1. Sc3Hf4Zr4 in P-1, no. 2, neutral Sc monovacancy (next to 5 Hf, 2 Sc and 5 Zr), 44-atom simulation cell: HSE DOS within ~0.4 eV of EF 0.987 states/eV per atom
2. CaPtH4 (001) surface in Immm, no. 71, 10.2 Å thick: LDA E_vac − E_VBM 6.30 eV
3. Sc5GeS5 in C2/m, Cl substituting for S (site 2 of 3), 1 in 20: HSE substitutional energy 0.91 eV
4. CoAg3Cu2 in C2/m, no. 12: MACE-MPA-0 (machine-learned potential) (remark: without LO-TO splitting) highest Γ-point phonon frequency 200 1/cm
5. LaY2Ag3 in P4/mmm, no. 123: GGA-PBEsol mean atomic volume 24.0 Å3/atom
6. Pt5NiCu6 (001) surface in Immm, no. 71, 17.1 Å thick: GGA-PBEsol (remark: doubtful: a missing or small moment may come from starting with too little spin, or none) DOS within ~0.2 eV of EF 1.253 states/eV per atom
7. Pd4Au3Sn2 in C2/m, (100) surface, 8.4 Å film: HSE (remark: doubtful: it includes the strain energy of another functional's geometry) E_surf 1.20 J/m^2
8. Mn8Co (101) surface in I4/mmm, no. 139, 6.2 Å thick: PBEsol+DMFT computed Eg 0.00 eV
9. In2Ga3Al2P7 in R3m, no. 160, Tl substitutional on In (site 1 of 2), Tl doping level: 16.7%: r2SCAN50 computed widest DOS gap near the Fermi level EF 3.825 eV, computed energy gap between occupied and unoccupied states 3.825 eV
10. TaRh in P4/nmm, no. 129, Mo substitutional on Ta, 1 out of 16: GGA-PBEsol DOS within ~0.4 eV of EF 0.838 states/eV per atom
11. Fr2HgF2Cl2 (100) surface in I4/mmm, no. 139, 5.0 Å thick: HISS (remark: doubtful: it includes the strain energy of another functional's geometry) E_surf 0.15 J/m^2
12. AgMnSe2 in P-3m1, (11-20) surface, 5.6 Å film: r²SCAN average nearest-neighbor distance 2.500 Å, geometric slab thickness excluding atomic radii 4.124 Å, min. internuclear distance 2.433 Å
13. Y2CuGa, (110)-oriented film, ≈7 Å thick, Ga → Au substitution at the outermost Ga sites: HSE DOS within ~0.2 eV of EF 0.598 states/eV per atom
14. BeTlBr3 in C2/m: r²SCAN E_form -1.22 eV/atom
15. MgPb2Sn2S5 in R3m, no. 160, P substitutional on S (site 3 of 5), 1 out of 15: r2SCAN+rVV10 substitutional energy 1.77 eV
16. calcium titanate-type MgAl2O4, C substitutional on O (next to 3 Al), 1 out of 24: LDA total spin magnetic moment of the cell 2 μ_B, highest spin moment of any atom 1.428 μ_B
17. Cs2Tl3Cl5 in C2/m, (010) surface, 6.8 Å film: HSE average nearest-neighbor distance 3.075 Å, geometric slab thickness excluding atomic radii 5.318 Å, min. internuclear distance 2.862 Å
18. ScOBr in Pmmn, sheet, 3 layers: SevenNet-l3i5+D3(BJ) (machine-learned potential) cleavage energy Ecl 0.22 J/m^2
19. ordered SnCd0.25Hg0.75Se2 in R3m, no. 160: LDA (remark: doubtful) directional harmonic mean hole mass ⟨1/mh*⟩⁻¹ 0.664 m0
20. Cs2KIrF6 in Fm-3m: optPBE-vdW CBM effective mass 1.71 m0
21. Mg3ZrAu2 in Pmc21, neutral Mg vacancy (next to 5 Au and 8 Mg), 24-atom cell: HLE17 DOS within ~0.4 eV of EF 0.550 states/eV per atom
22. C11b Ti2Pd, In substitutional on Ti, 1 out of 18: N12 DOS within ~0.4 eV of EF 0.924 states/eV per atom
23. As2O3 in C2, no. 5, Sn substitutional on As, 1 out of 12: r2SCAN+D3(BJ) total spin magnetic moment of the cell 1 μ_B, highest spin moment of any atom 0.124 μ_B
24. NaAlPb2O6 in R3, no. 146: GGA-PBEsol (remark: doubtful) average ε∞ 6.291, orientationally averaged refractive index in the long-wavelength limit 2.508